Simulation summary

Crystal	Symmetry	System	Functional	Heat of formation [eV atom⁻¹]
hexagonal manganese monogermanide	P6/mmm, No. 191	ferromagnetic configuration	LDA	-0.1